DFT results

With r2SCAN+rVV10, we obtain for the band of the O-H stretch of weakly hydrogen-bonded OH bonded to Si (the higher in wavenumber of 2 such; 2 modes per cell) at the reacting site before the step O-H* + Mo(NMe2)4 → O-Mo(NMe2)3* + HNMe2 on hydroxylated (101) face of α-cristobalite SiO2 with 4.9 OH nm⁻² present as single silanols (1.6 nm² surface cell) (remark: such values missed their lab check in r2SCAN+rVV10) an intensity-weighted ⟨ν̃_harm⟩ of 3773 cm^-1 and a harmonic frequency ω of the deuterated analog (D for H) of 2748 cm^-1.